formula, symmetry, system, theory, remark, result
orthorhombic Cu2GeSSe2, Cmc21, -1.2% biaxial strain parallel to (010), DFT (r2SCAN), without LO-TO splitting, highest Γ-point phonon frequency 322 cm⁻¹
monoclinic CdSn2Pb3Te6, C2/m, -, AM05, doubtful: it includes the strain energy of another functional's geometry, E_f -0.32 eV per atom
tetragonal AlGa4Sb4As, I-4m2, -, DFT (LDA), -, E_f -0.17 eV per atom
CuBiOTe, P4/nmm, -0.75% uniaxial strain along [100], r2SCAN+SOC, -, density of states within about 0.2 eV of the Fermi energy 0.101 states/eV per atom